Calculated properties

[r2SCAN+rVV10] alpha-As2Te3 in C2/m, Ni on As's site, on the 4i site with 6 Te neighbours at a mean 2.88 Å (remark: this charge state isn't settled): nearest-neighbor Ni-Te distance (charge state -1) = 2.63 Å, Ni displacement from the ideal lattice site, charge state -1 = 0.12 Å